| Compound | Space group | Functional | Result |
|---|---|---|---|
| BaInF5 | P21/c, monoclinic | r2SCAN | G 22 GPa; Young modulus 56 GPa |
| Y3Hf4N8 | C2/m, monoclinic | r2SCAN | enthalpy of formation -1.9 eV/atom |
| BaLuCuSe3 | Cmcm, orthorhombic | r2SCAN | enthalpy of formation -1.8 eV/atom |
| L12 titanium trialuminide | Pm-3m, cubic | r2SCAN | V/N 15 A^3/atom |